Formula; System; Functional; Remark; C_Q(⁶⁷Zn) [MHz]
InGaZnO₄ quenched into the amorphous state at 3 K ps⁻¹; Zn atom (bonded to 5 O at 1.91 to 2.49 Å), defect-free quenched configuration #5; LAK on r²SCAN geometries; "such values missed their lab check; a learned potential made the glass"; 24.8